First-principles data

Formula, System, Functional, Remark, Harmonic wavenumber (intensity-weighted mean) [cm-1]
hydroxyl-terminated monoclinic HfO2(-111) with 2.3 terminal and 2.3 bridged OH per nm², "band of the O-H stretch of OH bonded to Hf (2 modes per cell) at the reacting site before the step Mo(CO)6 → Mo(CO)5* + CO, A_cell = 1.3 nm²", PBEsol, such values missed their lab check in r2SCAN+rVV10, 3704